| Crystal | Symmetry | Method | Remark | Hole effective mass m$_h$* harmonically averaged over directions [m0] |
|---|---|---|---|---|
| ordered K$_{0.5}$Li$_{0.5}$SbF$_6$ | R$\bar{3}$m, No. 166 | PBEsol | doubtful | 6.748 |